Computed values

With harmonic transition-state theory on optB88-vdW//rev-vdW-DF2, we obtain for the reaction Ir(MeCp)(chd)* → Ir(cyclo[CH2CHCHCHCHCH])(MeCp)* + H* on Ir(211) precovered with 5.5 H per nm² (1.82 nm² cell, chd: 1,3-cyclohexadiene) (remark: the same calculation in rev-vdW-DF2 missed its lab check on clean surfaces' barriers; may be too fast, as any rise to the separated fragments isn't counted) a common logarithm of the reaction probability per surface collision from the gas phase at 300 °C, layer blocking not included of 0.0.
With HSE06 hybrid DFT, we obtain for the (La_{Hf} + Nb_{Hf}) complex in m-HfO2 (charge -1, spin 1/2, about C1 symmetry, nucleus: La with 7 O at 2.25 to 2.44 Å, part of the defect, 3.34 Å from the atom with the most spin) (remark: hardly checked against measurements for such a metal; the isotropic part lacks core polarization) a principal ¹³⁹La hyperfine coupling of smallest magnitude of 1.34 MHz, a principal ¹³⁹La hyperfine coupling of second-largest magnitude of 1.63 MHz and a principal ¹³⁹La hyperfine coupling of largest magnitude of 3.05 MHz.
Calculations on Mg on B's site next to a vacancy of N in h-BN (P63/mmc) (at the measured lattice, charge -2, atom: Mg with 3 N at 1.92 to 2.34 Å and 2 B at 2.29 to 2.30 Å, part of the defect) with r2SCAN meta-GGA (remark: the vacancy's electrons may be shared out unevenly) yield a ground-state partial charge on magnesium from Bader analysis of 1.56 e.
Calculations on the (C_{i} + V_{Rh}) complex in orthorhombic Rh2Si (Pnma) (vacancy on the 4c Rh site whose nearest neighbor is Si at 2.47 Å) with RPBE (remark: not checked against measurements) yield a formation energy above that of the most favorable C site, at the Rh-rich extreme where the formation energy of a native defect falls to zero of 2.71 eV, a formation energy above that of the most favorable C site, at the Si-rich extreme where the formation energy of a native defect falls to zero of 0.00 eV and a defect formation energy relative to the lowest-energy C site, with chemical potentials halfway between their extremes of 0.75 eV.
With HSE06 hybrid DFT, we obtain for near-interface Fe_Ga plus H in an a-HfO2/a-InGaZnO4 stack (2.9 Å into the amorphous InGaZnO4 from interface 1) (remark: one site in one model; not checked against measurements) an Eb(H) referenced to H interstitial 5.8 Å inside a-InGaZnO4, bound > 0, EF = EV of a-InGaZnO4 of -0.55 eV, a hydrogen binding energy with respect to interstitial H 5.8 Å into amorphous InGaZnO4 (positive = bound), Fermi level in the middle of the amorphous InGaZnO4 band gap of -0.01 eV and a binding energy (positive if bound) relative to interstitial H 5.8 Å into the amorphous InGaZnO4, Fermi level at the CBM of amorphous InGaZnO4 of -0.01 eV.
With r²SCAN molecular dynamics, we obtain for the recoil ejection of O from the surface of bare (010) surface of α-MoO3 (kick along the outward normal to the O atom, which has 2 O-Mo bonds to the surface and lies 1.95 Å below the highest atom, 1.29 nm² cell at 0 K, one trajectory after a recoil of 10.34 eV) a ΔE_pot at 4.88 fs of 0.75 eV, a ΔE_pot at 10.13 fs of 2.78 eV, a ΔE_pot at 15.29 fs of 4.84 eV, a ΔE_pot at 22.89 fs of 5.86 eV, a ΔE_pot at 32.34 fs of 6.97 eV and a ΔE_pot at 44.76 fs of 7.78 eV.
With HSE06 hybrid DFT, we obtain for Sb on La's site in hexagonal La2O3 (P-3m1) (charge +1, spin 1/2, about C3v symmetry, nucleus: La with 7 O at 2.38 to 2.78 Å, 5.3 Å from the atom with the most spin, mean of 3 alike) (remark: this charge is never the stable one; the isotropic part lacks core polarization) a principal ¹³⁹La hyperfine coupling of smallest magnitude of 6.26 MHz, a principal ¹³⁹La hyperfine coupling of second-largest magnitude of 6.31 MHz and a principal ¹³⁹La hyperfine coupling of largest magnitude of 6.90 MHz.
With LAK on r²SCAN geometries, we obtain for a Zn atom (bonded to 4 O; 3.75 Å from the defect) at interstitial H (charge -1; as H on metal; nearest metals Zn at 1.6 Å, In at 2.0 Å, Zn at 2.7 Å, Zn at 2.8 Å and Zn at 3.1 Å) in amorphous 4:2:3 indium-gallium-zinc oxide (remark: such values missed their lab check; a learned potential made the glass; usually not the lowest form at this charge; includes a lasting rearrangement of the glass) an electric quadrupole interaction constant C_Q(⁶⁷Zn) of 15.5 MHz.
With RPBE-D3//r²SCAN+rVV10, we obtain for Sn(NMe2)4 adsorbed on Si(100)-(2×1), with one NH2 and one H on each dimer, and every NH2 on the same side of the row (coverage 0.85 per nm², intact) (remark: not checked against measurements) an adsorption energy, negative when adsorption is favourable of -0.74 eV.
With r2SCAN meta-GGA, we obtain for the H_i defect in amorphous In-Ga-Sn-Zn oxide (In:Ga:Sn:Zn = 2:1:1:2) (mean over O sites bonded to 3 In + 1 Zn) (remark: a learned potential made the glass; not checked against measurements) a ΔE relative to the O-site average, q = +1 of 0.00 eV.
With HSE06 on r²SCAN geometries, we obtain for a Zn atom (bonded to 4 O; 2.64 Å from the defect) at an O vacancy holding two H (charge 0; as two H on metals; the missing O was bonded to 1 In and 2 Zn; nearest metals Zn at 2.0 Å, In at 2.1 Å, Zn at 2.3 Å, In at 3.4 Å and In at 3.4 Å) in amorphous oxide of In and Zn in the atomic ratio 2:1 (remark: such values missed their lab check; a learned potential made the glass) an electric quadrupole interaction constant C_Q(⁶⁷Zn) of 31.9 MHz.
Calculations on the reaction ScCp2Cl* → ScCp2* + Cl* on Al/Sc-terminated Al3Sc(111) precovered with 6.9 Cl per nm² (2.03 nm² cell) with harmonic transition-state theory on r²SCAN+rVV10//rev-vdW-DF2 (remark: the same calculation in rev-vdW-DF2 missed its lab check on clean surfaces' barriers; the barrier may be too high, as the path starts above the reactants' lowest state; any barrier to entering the layer is left out; may be too fast, as any rise to the separated fragments isn't counted) yield a common logarithm of the reaction probability per surface collision from the gas phase at 300 °C, layer blocking not included of -2.8.
Calculations on a heterostructure of monolayer PtS2 on polar monolayer CuGaP2Se6 (√3×√3 on 1×1 cells, rotated by 30°, the polar layer strained to fit, the polar layer's dipole away from PtS2, which lies on its side without the Cu) with rev-vdW-DF2 (remark: not checked against measurements; the polarity is only the starting one, as the polar layer doesn't keep both) yield an electric potential of the vacuum above relative to the vacuum below of -0.473 V.
Calculations on Ni/Pt(111) (single adatom, B step, triangular microfacet) with transition-state theory on r²SCAN+rVV10 with PBEsol's prefactor (remark: this method missed its lab check on barriers; the slab's magnetism may be an artefact; the prefactor is assumed, and may be tenfold off) yield an exchange rate per path for step descent at 25 °C of 300 s⁻¹, an exchange rate per path for step descent at 100 °C of 31000 s⁻¹, an exchange rate per path for step descent at 250 °C of 6e+06 s⁻¹ and an exchange rate per path for step descent at 400 °C of 1.1e+08 s⁻¹.
Calculations on Hf(NH3)Cp2 adsorbed on Hf/N-terminated HfN(100) with RPBE//rev-vdW-DF2 (remark: the same calculation in rev-vdW-DF2 missed its lab check; some starts fell apart, so it may be short-lived) yield a formation energy referenced to solid Hf and gas-phase CH4, NH3 and H2 of 12.20 eV.
Calculations on an ordered monolayer of the alcohol C12H26O (R-OH → RO* + ½ H2, R = dodecyl) on bare RuAl(110) surface (3.99 molecules per nm², 1 per cell) with rev-vdW-DF2 (remark: this kind of calculation missed its lab check; r2SCAN+rVV10's magnetism here may be an artefact) yield a SAM thickness (uncoated surface's top atom to molecules' top atom, H atoms excluded) of 12.3 Å.